First-principles data

Task: estimate the r2SCAN+rVV10 result for a free-standing (-111) slab of monoclinic (P21/c) HfO2 with 4 cation layers (adsorbate-free) (remark: this method missed its lab check).
Answer: interlayer relaxation between cation layers 1 and 2 relative to the bulk (numbered from the surface, averaged over both faces) 0.6 % and interlayer relaxation between cation layers 2 and 3 relative to the bulk (numbered from the surface, averaged over both faces) 0.2 %